Formula & System & Method & Remark & Initial-state O 1s core-level shift (CLS) from the mean O binding energy in the defect-free film [eV] \\
\hline
amorphous InGaZnO4 (cooled at 270 K/ps) & O atom (neighbours In at 2.05 Å (which has 5 O), Zn at 2.09 Å (5 O), In at 2.11 Å (5 O), In at 2.45 Å (6 O)), defect-free, quenched sample 6 & DFT (r2SCAN) & not checked against measurements; a learned potential made the glass & -0.27 \\